crystal; space group; case; theory; remark; result
Cu4AgAl5 intermetallic; No. 123; ε_[110] = -1.2%, uniaxial; r²SCAN; doubtful: the k-mesh, or the interpolation on it, may be too coarse; "energy difference ΔE with respect to the unstrained lattice 0.563 meV/atom; stress along the uniaxial loading direction (positive for tension) -1.235 GPa"
Sr4Li3AgTe4F4; No. 121; ε = -3% along [110], all other strain components zero; r²SCAN; -; "energy difference ΔE with respect to the unstrained lattice 6.369 meV/atom; stress along the uniaxial loading direction (positive for tension) -2.920 GPa"
KBe2BO3F2; No. 167; under +6.75% shear between [11-20] and [0001]; GGA-PBEsol; -; "energy difference ΔE with respect to the unstrained lattice 3.291 meV/atom; shear component of the stress tensor 1.301 GPa"
tetragonal scheelite bismuth orthovanadate; -; +1.6% (001) biaxial strain, out-of-plane dimension fixed; SevenNet-l3i5 (machine-learned potential); -; "energy difference ΔE with respect to the unstrained lattice 5.962 meV/atom; average of the two in-plane principal stresses (tension taken as positive) 4.359 GPa"
Rb2SbSeCl5; No. 107; under +1.12% shear between [110] and [001]; DFT-LDA; -; "energy difference ΔE with respect to the unstrained lattice -0.384 meV/atom; shear component of the stress tensor 0.076 GPa"
Nb3GeO6; No. 182; +1.6% (0001) biaxial strain, out-of-plane dimension fixed; SevenNet-l3i5 (machine-learned potential); -; "energy difference ΔE with respect to the unstrained lattice 7.339 meV/atom; average of the two in-plane principal stresses (tension taken as positive) 5.291 GPa"
VFeIrNi; Pmmm; +0.5% biaxial strain in the (001) plane; MACE-MPA-0 (machine-learned potential); -; "energy difference ΔE with respect to the unstrained lattice 0.657 meV/atom; average of the two in-plane principal stresses (tension taken as positive) 1.686 GPa"
Ta2NbSbO10; No. 6; +4.5% (010) biaxial strain, out-of-plane dimension fixed; GGA-PBEsol; -; "energy difference ΔE with respect to the unstrained lattice 32.47 meV/atom; average of the two in-plane principal stresses (tension taken as positive) 7.014 GPa"